Calculated properties

GaAs, H–Ga defect pair (H$_\text{i}$–Ga$_\text{As}$), charge 0, spin 1/2, about Cs symmetry, nucleus: H with 2 Ga at 1.66 to 1.69 Å, part of the defect, 1.69 Å from the atom with the most spin by HSE -> ¹H Fermi contact coupling -8.57 MHz, axial component b of the ¹H hyperfine tensor (with A∥ = a + 2b) 3.91 MHz, ∫(ρ↑ − ρ↓) dV over the atom's Voronoi cell 0.047 electrons, s contribution to the site's PAW-sphere spin magnetisation -0.002 electrons, net p-electron spin within the atom's projector augmented-wave sphere 0.001 electrons
alpha-quartz GeO$_{2}$ in #152, H–F defect pair (H$_\text{i}$–F$_\text{O}$), charge +1, spin 1/2, about C1 symmetry, nucleus: H with 1 O at 0.99 Å, part of the defect, 2.47 Å from the atom with the most spin by PBEsol on HSE06 geometries (remark: this charge is never the stable one) -> ¹H Fermi contact coupling 10.1 MHz, axial component b of the ¹H hyperfine tensor (with A∥ = a + 2b) 4.04 MHz, ∫(ρ↑ − ρ↓) dV over the atom's Voronoi cell 0.011 electrons